Formula, Symmetry, Case, Method, Remark, Result, lab value
Li2 O4 P1 Tl1, I4̄2m, "-1.5% uniaxial strain along [100], other dimensions held", DSH, -, calculated band gap E_g 5.68 eV, -
O2 Te1 Y2, I4/mmm, +0.8% biaxial strain in the (110) plane, B3PW91, -, calculated band gap E_g 2.14 eV, -
C3 Ge1 Si5 Sn3, Cm, -, r2SCAN, without LO-TO splitting, highest phonon wavenumber at q = 0 (without LO–TO splitting) 717 cm-1, -
Pt1 S2, P6₃mc, +1.6% biaxial strain in the (0001) plane, rev-vdW-DF2, -, elastic strain energy 5.985 meV/atom; average in-plane stress (σ_xx + σ_yy)/2 (tensile > 0) 3.223 GPa, -
Cu1 In4 Ni1, P4/mmm, on the lattice of NiAgIn4, PBEsol, -, ρ_0 × λ (∥ c) 11.37 10⁻¹⁶ Ω m², -
Ca3 N2 O1 Zn1, P4/mmm, -, HSE06, -, average volume per atom 15.4 A^3/atom, -
Ga2AsSb, P3m1, -, GAM, without LO-TO splitting, highest phonon wavenumber at q = 0 (without LO–TO splitting) 230 cm-1, -
Ag1 Bi1 S1 Se1, P3m1, -, rMS-RPBEl, -, average volume per atom 26.5 A^3/atom, -
V, Fddd, -, PBEsol, without LO-TO splitting, highest phonon wavenumber at q = 0 (without LO–TO splitting) 298 cm-1, -
Nb4 Pt1, Fmmm, -, PBEsol, -, mean density of states in a window of roughly ±0.2 eV centred on E_F 1.023 states/eV per atom; modulus of rigidity (Hill average) 58.99 GPa; Young's modulus (Voigt–Reuss–Hill average) 161.3 GPa; Poisson's ratio (Hill) 0.368; longitudinal wave speed c_L in a polycrystal 5.038 km/s; polycrystalline shear wave velocity 2.305 km/s, -
Ge2 Y1, P6/mmm, -, r2SCAN, -, lowest optical phonon frequency at Γ (imaginary shown as negative) 50.18 cm-1, -
Au3 Bi1 Te4, C2/m, -, HSE06, -, lowest optical phonon frequency at Γ (imaginary shown as negative) -69.67 cm-1, -
Al3 P1 Sb2, Imm2, "+4.5% biaxial strain in the (001) plane, other dimensions held", DD-r²SCANH, -, calculated smallest direct gap 1.562 eV, -
S1 Se1 Zn2, P4̄m2, +2.4% biaxial strain in the (001) plane, LAK, -, calculated band gap E_g 2.37 eV, -
B2 PtAl, -, -, AM05, -, mean density of states in a window of roughly ±0.2 eV centred on E_F 0.329 states/eV per atom; Fermi velocity averaged over the Fermi surface 10.20 10⁵ m/s, -
Al2 Cu1 Ga1 La1, Imm2, -, HSE06, -, mean density of states in a window of roughly ±0.2 eV centred on E_F 0.228 states/eV per atom, -
HfZrCO, P4/mmm, -, PET-OMAD-S (machine-learned potential), -, average volume per atom 12.0 A^3/atom, -
Sc2 Zn6 Zr1, P6/mmm, -, r2SCAN, -, formation energy per atom -0.39 eV per atom, -
ZrTiSnS6, P3m1, -2% uniaxial strain along [11-20], PET-OMAD-S+D3(BJ) (machine-learned potential), -, elastic strain energy 3.178 meV/atom; tension-positive uniaxial stress -2.655 GPa, -
In1 Pt1 Rh1 Sc1, F4̄3m, -, HSE12, -, lowest optical phonon frequency at Γ (imaginary shown as negative) 101.2 cm-1, -
3R-MoSe₂, -, -, r²SCAN+D3(BJ), -, calculated smallest direct gap 1.563 eV, "MoSe2 (2H, P63/mmc): smallest direct gap 1.69 eV (single crystal, 77 K, A exciton series limit, E perpendicular to c, exciton absorption series)"
Al1 Ca1 Y1 Zn1, P4mm, -, PBEsol, -, lowest optical phonon frequency at Γ (imaginary shown as negative) 118.8 cm-1, -
Ta4RhAu3, I4/mmm, -, HSE12, -, average volume per atom 16.7 A^3/atom, -
Au1 Na3 O1, Pm3̄m, +2% biaxial strain in the (001) plane, MACE-MPA-0 (machine-learned potential), -, average volume per atom 21.0 A^3/atom, -